When a-Si$_{33.8}$Al$_{6.4}$O$_{24.5}$N$_{35.2}$ is calculated with r2SCAN with HSE06's shift (remark: a learned potential made the glass), the calculated optical band gap (Tauc) is 5.15 eV and the refractive index at a wavelength of 633 nm is 1.849.

We ran r2SCAN+rVV10 on a-Te-Ge-Si (32 at.% Ge and 24 at.% Si, balance Te) (remark: a learned potential made the glass) and found that its mass density ρ$_{m}$ is 4.772 g cm⁻³, its elastic modulus (E) is 32.8 GPa, its mean coordination number is 3.12, its average bond distance is 2.561 Å and its E$_{form}$ is 0.0741 eV per atom.